With DFT (r2SCAN), we obtain for Y₅Rh₂Pt₂ (Cmce) a volume of 22.8 Å³/atom.
With DFT (r2SCAN), we obtain for La₈Po₃O₈Se (P4/mmm) a ΔHf of -3.25 eV per atom.